Simulation summary

1. SrMgAuSi2 (I-4m2): DFT (r2SCAN) phonon resistivity ρ<sub>ph</sub> perpendicular to c at T = 300 K 13.22 uOhm cm, phonon-limited resistivity along the c axis at 300 K 14.04 uOhm cm, electron-phonon interaction constant lambda 0.247, average distance an electron travels between collisions at 300 K 15.91 nm
2. SrBi<sub>2</sub>ZrO<sub>6</sub> (R3), at 6 GPa: DFT (r2SCAN) V/N 14.8 Å3/atom